Computed values

We ran r2SCAN on a neutral tin vacancy defect (Vac_Sn) in ordered BaAg2Sn0.5Ge1.5 [P-4m2, #115] (40-atom host supercell) and found that its average DOS within approximately ±0.4 eV of the Fermi level is 0.493 states/eV per atom.

We ran r2SCAN on substitutional silver on the copper site (Ag_Cu) in Ti3Cu2Al [P4/mmm, #123] (1 in every 8 substituted) and found that its average DOS within approximately ±0.4 eV of the Fermi level is 1.008 states/eV per atom.